Computed values

Calculations on AlSi2O6 (C222) (-3% biaxial strain in the (001) plane, other dimensions held) with PBE yield a calculated bandgap energy of 0.0 eV.
Calculations on AgCuO (Cmme) with HSE06 (remark: doubtful: the step to a band edge, which was taken from another method's bands, may not hold here) yield a calculated bandgap energy of 1.6 eV.
With SCAN, we obtain for a 2D sheet of WMoTe4 a calculated bandgap energy of 1.2 eV.
Calculations on KCsClI (P4/mmm, tetragonal) (at a pressure of 2 GPa) with GLLB-SC yield a calculated bandgap energy of 7.2 eV.